Task: estimate the DFT (r2SCAN) result for Cd3Zn13Au2Se12Te6 in P1 (close pair).
Answer: closest separation of the Au atom pair 2.729 Å

Task: estimate the DFT-PBEsol result for orthorhombic Pd₇AuNi₄Zn₄ in Immm (close pair).
Answer: closest separation of the Au atom pair 3.737 Å

Q: What does r2SCAN+rVV10 give for triclinic As₁₄Au₂Te₁₉ in P1 (far pair)?
A: The closest separation of the Au atom pair is 4.924 Å.

Q: What does DFT (r2SCAN) give for monoclinic Ti₂Fe₂Co₇Au in Pm (far pair) (remark: doubtful)?
A: The closest separation of the Au atom pair is 4.647 Å.

Task: estimate the DFT (r2SCAN) result for triclinic Ca₉Mg₉Pd₁₆Au₂Si₁₈ in P1 (middle pair).
Answer: closest separation of the Au atom pair 4.261 Å

Q: What does DFT (r2SCAN) give for orthorhombic Ag₁₀Au₂AlSn₃ in Pmm2 (far pair)?
A: The closest separation of the Au atom pair is 6.600 Å.